When Ba-doped monoclinic HfO2 (P21/c) with Ba on 3.12% of cation sites and charge-compensating vacancies on 1.56% of O sites (coherent with the (111) plane of the polar phase at +3% biaxial strain, in its own most stable orientation, one SQS supercell (Hf31BaO63)) is calculated with r2SCAN+rVV10, the mean atomic charge of Ba from Bader analysis is 1.53 e, the mean atomic charge of Hf from Bader analysis is 2.72 e and the mean atomic charge of O from Bader analysis is -1.36 e.